Crystal; Symmetry; System; Theory; Remark; Result
ThRhSi₃; I4mm; -; r²SCAN; -; "shortest Rh–Si distance 2.37 Å; shortest Th–Si distance 3.12 Å"
BaRh₂In₅; Immm; -; r²SCAN; -; "reflectivity (450 nm) 43 %; reflectivity (550 nm) 59 %; reflectivity (633 nm) 61 %; reflectivity (650 nm) 61 %"
CsCeCoSe₃; Cmcm; -; r2SCAN+rVV10; -; "Ce 5d projected DOS at the Fermi level (states/eV per Ce atom) 0.052; Ce 4f projected DOS at the Fermi level (states/eV per Ce atom) 2.12; Co 3d projected DOS at the Fermi level (states/eV per Co atom) 0.22; Se 4p projected DOS at the Fermi level (states/eV per Se atom) 0.015"
CsIn₂PuCl₆; P1; -; r2SCAN+rVV10; -; calculated energy band gap 1.0 eV
Ba4Bi2O; I4/mmm; -; r2SCAN + SOC; -; "spin splitting ΔEVB 0.00 meV; valence-band spin-splitting constant 0.00 eV Å; conduction-electron spin splitting 0.00 meV; spin-splitting strength α in the conduction band 0.00 eV Å"
RaCo2CmO5; P4/mmm; -; r2SCAN+U; -; formation energy per atom -2.2 eV/atom
ordered YSe₀.₂₅S₀.₇₅; Pm3̄m; -; r²SCAN; -; D(EF) 0.46 per eV per atom
SrMg₂Au₃; Cmcm; -; r²SCAN; -; "electron occupation of the 5d subshell per gold atom 9.8; occupied Au 5d band center relative to the Fermi level -4.73 eV"
TbAu2In; Fm-3m; -; r²SCAN; 4f levels left out; calculated energy band gap 0.0 eV
LiPdCd; P3m1; -; r²SCAN; -; mean imaginary dielectric constant ε₂ due to interband transitions at wavelengths of 800 to 2500 nm 19
CsRb3Au6S5; P31m; -; r2SCAN+rVV10; -; "calculated smallest direct gap 2.44 eV; calculated electronic band gap Eg with SOC included 2.22 eV"
Na₂Pd₃O₇; P1̄; -; HSE06; -; "calculated smallest direct gap 2.79 eV; calculated electronic band gap Eg with SOC included 2.74 eV"
V₄Mn₃Co; Pmmm; -; r²SCAN; -; "maximum ρλ over the transport axes 18.2 ×10⁻¹⁶ Ω m²; degree of transport spin polarisation 5 %"
AuSb₂Xe₂F₁₂; P1̄; -; r2SCAN+rVV10; -; "formation energy relative to the convex hull 0.0 meV atom⁻¹; atomisation energy per atom 3.14 eV/atom; calculated density 5.17 g/cm³; DFT+SOC formation energy -1.954 eV/atom"
ordered Mg₀.₂₅Cd₀.₇₅Br₂; R3̄m; -; r2SCAN+rVV10; -; "shortest Mg–Br distance 2.70 Å; shortest Cd–Br distance 2.77 Å"
C₂₄H₄₈N₂O₂; P1̄; -; r2SCAN+rVV10; -; "Vzz at the O nucleus 28.4 ×10²¹ V/m²; η of the EFG at O 0.70; O quadrupolar coupling constant CQ (absolute value) 17.6 MHz; highest NQR transition frequency for O 4.89 MHz; Vzz at the N nucleus -8.94 ×10²¹ V/m²; η of the EFG at N 0.24"
BaLaNi2Sb2; P-3m1; -; r2SCAN+rVV10; -; N(EF) with SOC 0.39 per eV per atom
YCu9Si2; I41/amd; -; r²SCAN; -; "average QTAIM charge of Y 1.80 e; average QTAIM charge of Cu -0.20 e; average QTAIM charge of Si -0.01 e"
Y₅Pt₂Au; I4/mcm; -; r²SCAN; -; "avg. Bader vol. (Y) 18.0 Å³; avg. Bader vol. (Pt) 33.1 Å³; avg. Bader vol. (Au) 40.9 Å³"
NaPbPdO₄; C2/c; -; r2SCAN shifted to the HSE06 gap; -; "real part of the refractive index at 589 nm with the electric field 32° off the a axis 2.48; refractive index at 589 nm for light polarized along b 2.58; refractive index at 589 nm at 11° to the c axis 3.40"
C₁₄H₂₂; P2₁/c; -; r2SCAN+rVV10; -; "DOS effective mass md* of the conduction band 10 m_e; effective density of states in the conduction band at 300 K 8e+20 per cm³; energy distance from the lowest conduction band to the next 0.00 eV; hole effective mass 3.5 m_e; hole density-of-states effective mass 3.5 m_e; 300 K effective density of valence-band states NV 1.6e+20 per cm³"
Li₇IrO₆; R3; -; r²SCAN; -; formation energy per atom -1.8 eV/atom
ordered Hf₀.₅Ti₀.₅Mn; P4/mmm; -; r²SCAN; -; "L* value 69; color coordinate a* 2; CIE b* 0.00; C* (CIELAB color) 2"
SrZn₃Ga₂; C2/m; -; r²SCAN; -; "absorptive part of the interband relative permittivity at 3 eV 15; absorptive part of the interband relative permittivity at 5 eV 4.8"
ordered Ga₁.₅Al₀.₅Br₃; Cmc2₁; -; r2SCAN+rVV10; -; electron effective mass m* 1.00 m_e
Ba₄MgTa₁₀O₃₀; Imm2; -; r2SCAN shifted to the HSE06 gap; -; "direct absorption onset at α = 1 μm⁻¹ 4.65 eV; calculated onset–gap separation (E_onset − E_gap) 0.57 eV; direct absorption onset at α = 10 μm⁻¹ 4.95 eV; direct absorption coefficient at 589 nm 0.00 per μm; ideal solar cell efficiency for a 0.5 μm thick absorber with direct absorption only 0.0 %"
ScZnInGa; Pmmm; -; r²SCAN; -; "σ_abs/V for a small spherical nanoparticle in water at λ = 400–700 nm 12 μm²/μm³; σ_abs/V for a small spherical nanoparticle in water at λ = 700–1350 nm 3.5 μm²/μm³"
ZrNb₄Mn₅; P4/mmm; -; r²SCAN; -; "avg. Bader vol. (Zr) 17.1 Å³; avg. Bader vol. (Nb) 15.0 Å³; avg. Bader vol. (Mn) 15.5 Å³"
Yb(SeO3)Cl; Pnma; -; r²SCAN; -; "calculated smallest direct gap 0.76 eV; calculated electronic band gap Eg with SOC included 0.69 eV"
BaIr2Al3; Cmcm; 193Ir Mössbauer spectrum; r²SCAN; -; isomer shift at Ir nuclei with respect to a metallic Ir absorber 0.37 mm/s
YAl; Pm-3m; -; r²SCAN; -; cell volume per atom 23 A^3/atom
Hf2FeNi; P4/mmm; -; r²SCAN; -; "reflectivity (450 nm) 42 %; reflectivity (550 nm) 48 %; reflectivity (633 nm) 46 %; reflectivity (650 nm) 46 %"